entrance-channel complex of the gas-phase InF3 + SiH(CH3)3 → InHF2 + SiF(CH3)3 exchange reaction, S = 0; ωB97X-D3(BJ); In–F separation for the bond that undergoes scission in the reaction: 1.95 angstrom; MBO of the In–F bond that breaks in the reaction: 0.78; Si–H separation for the bond that undergoes scission in the reaction: 1.56 angstrom; MBO of the Si–H bond that breaks in the reaction: 0.66; In-H internuclear distance for the bond formed in going from reactants to products: 1.96 angstrom; Mayer bond order for the indium–hydrogen bond established in the course of the reaction: 0.26
entrance-channel complex of the gas-phase InF3 + SiCl(CH3)3 → InClF2 + SiF(CH3)3 exchange reaction, S = 0; ωB97X-D3(BJ); In–F separation for the bond that undergoes scission in the reaction: 1.96 angstrom; MBO of the In–F bond that breaks in the reaction: 0.77; Si–Cl separation for the bond that undergoes scission in the reaction: 2.17 angstrom; MBO of the Si–Cl bond that breaks in the reaction: 0.81; In-Cl internuclear distance for the bond formed in going from reactants to products: 2.55 angstrom; Mayer bond order for the indium–chlorine bond established in the course of the reaction: 0.40